Task: estimate the PBEsol result for Y3GaO6 (space group Cmc21) (+1% biaxial strain in the (001) plane) (remark: doubtful).
Answer: hole effective mass (harmonic mean over directions) 1.728 m0

Q: What does LDA give for dilithium disulfide (LiS) (space group No. 194) (+4.5% biaxial strain in the (0001) plane) (remark: doubtful)?
A: The hole effective mass (harmonic mean over directions) is 0.864 m0.

Task: estimate the PBEsol result for PbBeZn2Te4 (space group No. 156).
Answer: hole effective mass (harmonic mean over directions) 0.326 m0 and median optical transition energy E_med 3.738 eV

Q: What does optB88-vdW give for C5H7N11O6 (space group No. 2) (at 1 GPa) (remark: doubtful)?
A: The hole effective mass (harmonic mean over directions) is 8.638 m0.

Q: What does vdW-DF-C09 give for LaNa3Se3 (space group No. 148)?
A: The hole effective mass (harmonic mean over directions) is 0.856 m0.

Task: estimate the r2SCAN+D3(BJ) result for GeBi6Te10 (space group No. 166).
Answer: hole effective mass (harmonic mean over directions) 0.169 m0

Q: What does r2SCAN give for Mg2AgAlTe4 (space group No. 121) (-0.5% biaxial strain in the (100) plane)?
A: The hole effective mass (harmonic mean over directions) is 0.488 m0, the strain energy per atom is 0.227 meV/atom and the mean in-plane stress σ∥ (positive = tensile) is -0.225 GPa.

Task: estimate the rev-vdW-DF2 result for α-diarsenic tritelluride (+4.5% shear strain between [001] and [010]) (remark: doubtful: the gap is so narrow that the bands may be inverted).
Answer: hole effective mass (harmonic mean over directions) 0.138 m0
Experimentally, unstrained As2Te3 (C2/m) has a hole mass of 0.5 m_e.

Task: estimate the r2SCAN result for B3 beryllium telluride (+2.4% uniaxial strain along [110]).
Answer: hole effective mass (harmonic mean over directions) 0.291 m0, strain energy per atom 4.141 meV/atom and stress along the uniaxial loading direction (positive for tension) 2.396 GPa

Task: estimate the rVV10 result for C7H3F2N (space group P21/m) (at 3 GPa) (remark: doubtful).
Answer: hole effective mass (harmonic mean over directions) 2.466 m0

Q: What does LDA give for SbS2 (space group No. 12)?
A: The hole effective mass (harmonic mean over directions) is 0.297 m0.

Task: estimate the BEEF-vdW result for MoInO4 (space group No. 65).
Answer: hole effective mass (harmonic mean over directions) 1.538 m0 and maximum atom-resolved spin moment 0.904 Bohr magnetons